DFT results

r2SCAN gives a neutral Bi vacancy in Ti2MoBi [P4/mmm] (32-atom cell) a mean outward shift of the defect site's first shell of neighbours of -0.050 Å and a largest shift of a host atom of 0.142 Å.
r2SCAN gives a neutral arsenic vacancy (V_{As}) (site 1 of 6) in In6GaPAs6 [Imm2] (supercell of 28 atoms) a mean outward shift of the defect site's first shell of neighbours of -0.137 Å and a largest shift of a host atom of 1.080 Å.
HSE06 gives a neutral antimony vacancy (V_{Sb}) in Ba2AgSbO6 [I4/m] (supercell of 50 atoms) a mean outward shift of the defect site's first shell of neighbours of 0.284 Å and a largest shift of a host atom of 0.737 Å.
r2SCAN predicts that a neutral Hf-on-Ga antisite (next to 8 Ga and 4 Zr) in HfZrGa6 [P4/mmm] (32-atom cell) has a mean outward shift of the defect site's first shell of neighbours of -0.004 Å and a largest shift of a host atom of 0.142 Å.
r2SCAN gives a neutral Ir-on-Sn antisite (4-fold site) in CaIr2Sn2 [P4/nmm] (30-atom cell) a mean outward shift of the defect site's first shell of neighbours of -0.060 Å and a largest shift of a host atom of 0.071 Å.
r2SCAN predicts that a neutral barium vacancy (V_{Ba}) (8-fold site) in Ba2Ti2O5 [P4/mmm] (supercell of 36 atoms) has a mean outward shift of the defect site's first shell of neighbours of 0.047 Å and a largest shift of a host atom of 0.054 Å.
r2SCAN gives a neutral strontium vacancy (V_{Sr}) in SrIrSi [P4/nmm] (supercell of 24 atoms) a mean outward shift of the defect site's first shell of neighbours of -0.004 Å and a largest shift of a host atom of 0.035 Å.
PBEsol gives a neutral Mo-on-Ti antisite in TiMoCo6 [P4/mmm] (32-atom cell) a mean outward shift of the defect site's first shell of neighbours of -0.013 Å and a largest shift of a host atom of 0.018 Å.
r2SCAN gives a neutral yttrium vacancy (V_{Y}) in Y2PdCu3Ga4 [P-4m2] (supercell of 30 atoms) a mean outward shift of the defect site's first shell of neighbours of -0.012 Å and a largest shift of a host atom of 0.089 Å.
HSE06 gives a neutral O vacancy (site 4 of 5) in Lu2AlNbO7 [Cm] (33-atom cell) a mean outward shift of the defect site's first shell of neighbours of -0.019 Å and a largest shift of a host atom of 0.202 Å.
r2SCAN predicts that a neutral Cu vacancy in BaCuAs [P63/mmc] (24-atom cell) has a mean outward shift of the defect site's first shell of neighbours of 0.080 Å and a largest shift of a host atom of 0.080 Å.
r2SCAN predicts that a neutral Y vacancy in Y2HfP3 [I4/mmm] (30-atom cell) has a mean outward shift of the defect site's first shell of neighbours of -0.013 Å and a largest shift of a host atom of 0.081 Å.
r2SCAN predicts that a neutral titanium vacancy (V_{Ti}) (next to 3 As, 3 Ga and 2 Ti) in Ti10Ga3As3 [P-62m] (supercell of 48 atoms) has a mean outward shift of the defect site's first shell of neighbours of -0.062 Å and a largest shift of a host atom of 0.144 Å.
r2SCAN predicts that neutral silver on the phosphorus site (Ag_{P}) in NaAg2PS4 [I-42m] (supercell of 32 atoms) has a mean outward shift of the defect site's first shell of neighbours of 0.284 Å and a largest shift of a host atom of 0.703 Å.
r2SCAN gives a neutral germanium vacancy (V_{Ge}) (5-fold site) in Sr2Pd4Ge3Si [P-4m2] (supercell of 30 atoms) a mean outward shift of the defect site's first shell of neighbours of 0.138 Å and a largest shift of a host atom of 0.442 Å.
r2SCAN predicts that a neutral Y-on-Pt antisite (5-fold site) in Y2Pt3AgGe4 [P-4m2] (30-atom cell) has a mean outward shift of the defect site's first shell of neighbours of 0.284 Å and a largest shift of a host atom of 0.395 Å.
r2SCAN gives a neutral silicon vacancy (V_{Si}) (site 2 of 3) in La2Rh3AlSi4 [P-4m2] (supercell of 30 atoms) a mean outward shift of the defect site's first shell of neighbours of -0.123 Å and a largest shift of a host atom of 0.124 Å.
r2SCAN predicts that a neutral scandium vacancy (V_{Sc}) (8-fold site) in MgSc4PtCu2 [R-3m] (supercell of 32 atoms) has a mean outward shift of the defect site's first shell of neighbours of -0.166 Å and a largest shift of a host atom of 0.770 Å.
r2SCAN predicts that a neutral ytterbium vacancy (V_{Yb}) in YbPt2B [P6_222] (supercell of 36 atoms) has a mean outward shift of the defect site's first shell of neighbours of -0.026 Å and a largest shift of a host atom of 0.128 Å.
r2SCAN gives neutral palladium on the gallium site (Pd_{Ga}) in Pd4CuGaAs [P4/mmm] (supercell of 28 atoms) a mean outward shift of the defect site's first shell of neighbours of 0.024 Å and a largest shift of a host atom of 0.104 Å.
r2SCAN predicts that a neutral copper vacancy (V_{Cu}) (next to 7 Al and 5 Cu) in AgCu2Al5 [Cm] (supercell of 24 atoms) has a mean outward shift of the defect site's first shell of neighbours of -0.023 Å and a largest shift of a host atom of 0.098 Å.
r2SCAN predicts that a neutral hafnium vacancy (V_{Hf}) (next to 3 C and 3 N) in Hf8C5N3 [R-3m] (supercell of 32 atoms) has a mean outward shift of the defect site's first shell of neighbours of 0.115 Å and a largest shift of a host atom of 0.139 Å.
PBEsol gives a neutral gallium vacancy (V_{Ga}) (site 1 of 7) in InGa7As2Sb6 [P1] (supercell of 32 atoms) a mean outward shift of the defect site's first shell of neighbours of -0.371 Å and a largest shift of a host atom of 0.456 Å.
r2SCAN gives a neutral oxygen vacancy (V_{O}) in haydeeite (MgH6Cu3O6Cl2) (supercell of 36 atoms) a mean outward shift of the defect site's first shell of neighbours of -1.107 Å and a largest shift of a host atom of 1.262 Å.